Calculated properties

At the HSEsol level, tetragonal Ti2Pt2In (P4/mbm, no. 127) shows a calculated band gap of 0.00 eV.

According to PET-OMAD-S (machine-learned potential), Zr-site Hf (HfZr) in cubic ScZrRh2 (Fm-3m, no. 225) (substitution level 1/8) has a substitution energy of -0.19 eV.

According to r²SCAN, tetragonal Ta4FePt(101) surface (P4/mcc, no. 124) (5.9 Å thick) has a mean distance to the nearest neighbour of 2.502 Å, a distance between the film's outermost nuclei of 4.344 Å and a shortest distance between two atoms of 2.315 Å.

According to GGA-PBEsol, tetragonal TaNbPd(100) surface (P4/nmm, no. 129) (4.9 Å thick) has a work function of 4.04 eV.